Compound; Space group; Theory; Result
NiAs-type BaO; P63/mmc, #194; DFT-r2SCAN; cell volume per atom 20.5 A^3/atom
Ag3Pd3Sn2; Pmm2; DFT-PBEsol; electronic density of states near the Fermi level (within about 0.4 eV) 0.398 states/eV per atom